Computed values

sapphire (aluminium oxide), iron interstitial defect (Fe$_{\mathrm{i}}$), q = +3, 1 unpaired spin, defect density 1e20 cm⁻³, RTA at 300 K without phonon-carrier scattering; PBEsol (partly with r2SCAN force constants) + T-matrix and Boltzmann transport (remark: the same calculation in r2SCAN missed its lab check on dopants that give free carriers; the defect's scattering is probably a little low; leaves out scattering by the defect's spin or reorientation; sensitive to a small gap between the defect's levels); frequency below which phonons carry 50% of the heat 3.8 THz; MFP at the 50% point of the phonon thermal conductivity accumulation function 62 nm
wurtzite AlN doped with 33.3% Y on the cation sites, (0001) layer, +1% biaxial strain, one quasi-random Al$_{32}$Y$_{16}$N$_{48}$ structure, lowest polarization-inversion path found with no constraint on the path, 48 formula units; HSE06 on r2SCAN+rVV10 geometries; theoretical band gap (at the transition state) 3.7 eV